Calculated properties

Q: What does r2SCAN give for interstitial Si in alpha-quartz SiO2 (P3221) (charge +2, C1 symmetry, local vibrational mode: the 2nd highest of 3 found about its light atoms, mostly of atoms other than the defect's Si, in a phonon gap) (remark: its lab check passed, but had no case like this; further local modes may be missing)?
A: The harmonic wavenumber is 1014 cm-1 and the harmonic wavenumber (³⁰Si in place of ²⁸Si at the defect's Si) is 1012 cm-1.

Task: estimate the r²SCAN+rVV10 result for the band of the scissor of BH2 bonded to Ge and Si (one mode per cell) at the reacting site after the step BH3(g) → BH2* + H* (at the two atoms of one dimer (bare Si and bare Ge)) on otherwise H-terminated Si(001)-2×1 (2.4 nm² supercell) (remark: the product may have lower forms).
Answer: harmonic wavenumber 1076 cm-1 and harmonic wavenumber with D in place of H 811 cm-1

Task: estimate the PBEsol result for the band of the twist of CH2 bonded to C and Si (mixed with the rock of CH3 bonded to C; the lower in wavenumber of 2 such; one mode per cell) at the reacting site after the step N-H* + Si(nPr)Cl3 → N-Si(nPr)Cl2* + HCl on β-Si3N4(0001) with NH2 and NH coverages of 6.0 and 6.0 nm⁻² (1.5 nm² supercell) (remark: such values missed their lab check in r2SCAN+rVV10; the product may have lower forms).
Answer: harmonic wavenumber 966 cm-1